Computed values

Formula	Symmetry	Functional	Result
SrRhCu2	Pmmn	r²SCAN	formation energy per atom -0.12 eV/atom
orthorhombic Zn2NiBa3	Pnma	r²SCAN	bulk resistivity times mean free path along the axis where the product is largest 59.0 ×10⁻¹⁶ Ω m²
Nb2AuSn	I4/mmm	r²SCAN	density of states at the Fermi level with spin-orbit coupling 0.30 per eV per atom
WBr2Cl2	C2/m	r²SCAN+U+rVV10	formation energy relative to the convex hull 22 meV atom⁻¹; mass per unit volume 5.12 g/cc
tetragonal PdRh2Ti	P4/mmm	r²SCAN	unscreened Drude plasma frequency ħω_p 5.43 eV; minimum unscreened plasma energy over polarizations 5.17 eV; lowest volume plasmon energy Ep 9.47 eV; total solar absorptance of an opaque surface 35 %; luminous transmittance of a 10 nm thick film 8 %; hyperbolic spectral bandwidth Δ(ħω) 0.00 eV
La3NiWO6S3	P63/m	r²SCAN	EFG Vzz (La) 6.07 ×10²¹ V/m²; EFG asymmetry parameter η at the La site 0.93; La quadrupolar coupling magnitude 30.2 MHz; highest La NQR frequency 5.88 MHz; EFG Vzz (Ni) 0.91 ×10²¹ V/m²; EFG asymmetry parameter η at the Ni site 0.00
ScMg8Au6	R-3	r²SCAN	unscreened Drude plasma frequency ħω_p 3.94 eV; minimum unscreened plasma energy over polarizations 3.63 eV; lowest volume plasmon energy Ep 9.61 eV; Q_LSP (−ε′/ε″) at 633 nm 0.12; total solar absorptance of an opaque surface 36 %; luminous transmittance of a 10 nm thick film 20 %
cubic Cs2NiF6 (cesium hexafluoronickelate(IV))	Fm-3m	r²SCAN+U	electron band mass 9.90 m_0
monoclinic NpTl2Li2S4	C2/m	r²SCAN shifted to the HSE06 gap	refractive index (589 nm, 34° from c) 2.56; b-axis refractive index at 589 nm 2.67; 589 nm refractive index along an indicatrix axis inclined at 55° to a 2.72
rhombohedral Hf3CeN4	R-3m	r²SCAN	CIE 1976 lightness 86; CIELAB a* -2; yellowness (b*) 13; C* 13
rhombohedral Li5Na3Cl8	R-3m	r²SCAN	electron band mass 0.46 m_0
orthorhombic Ga3AuCa	Cmcm	r²SCAN	formation energy per atom -0.56 eV/atom
monoclinic TiRhLi4O6	C2	r²SCAN	formation energy per atom -2.21 eV/atom
monoclinic Al8Cr3	C2/m	r²SCAN	Bader partial charge averaged over Cr sites -0.24 e; Bader partial charge averaged over Al sites 0.09 e
tetragonal Co2Nb2Mg	P4/mbm	r²SCAN	free-carrier plasma frequency 2.18 eV; vF,rms 2.58 ×10⁵ m/s; ρ·λ 28.8 ×10⁻¹⁶ Ω m²; lowest Drude plasma frequency 2.05 eV; ωp,max 2.42 eV; ρ × λ (best axis) 24.7 ×10⁻¹⁶ Ω m²
cubic Sn4SrBa	F-43m	r²SCAN	free-carrier plasma frequency 1.14 eV; vF,rms 5.47 ×10⁵ m/s; ρ·λ 219 ×10⁻¹⁶ Ω m²
tetragonal In4ZnTi5	P4/mmm	r²SCAN	formation energy per atom -0.26 eV/atom
orthorhombic Ga2Mg5Ca	Immm	r²SCAN	4s orbital population per Ga atom (occupied states) 1.7; normalized first moment of the occupied Ga 4s projected density of states about EF -6.33 eV; 4p orbital population per Ga atom (occupied states) 3.8; normalized first moment of the occupied Ga 4p projected density of states about EF -2.04 eV
FeBr2Cl	Imm2	HSE06	maximum magnitude of the atomic-sphere moment μ(Fe) 3.88 μB; maximum magnitude of the atomic-sphere moment μ(Cl) 0.20 μB; maximum magnitude of the atomic-sphere moment μ(Br) 0.19 μB
tetragonal InBiRb2Te4	I-42m	r²SCAN shifted to the HSE06 gap + spin-orbit coupling	theoretical excess of the optical onset over the energy gap 0.72 eV; E_onset (direct absorption, α = 10/μm) 1.48 eV; α_dir(589 nm) 13 per μm; photovoltaic efficiency limit of a 0.5 μm film from direct optical transitions 10.7 %
orthorhombic HgAg2TlF8	F222	r²SCAN	theoretical band gap 0.46 eV
orthorhombic V2CaO4	Fddd	r²SCAN+U	Pugh's ductility index (B/G) 3.67; longitudinal sound velocity 6.18 km s⁻¹; shear wave velocity 2.76 km s⁻¹; mean sound speed 3.12 km s⁻¹; θ_Debye 405 K; κ_min 1.2 W/(m K)
C13H14BrNO2S2	P-1	r²SCAN+rVV10	electron band mass 3.80 m_0
cubic KRb2AsBr6	Fm-3m	r²SCAN+rVV10	formation energy per atom -1.35 eV/atom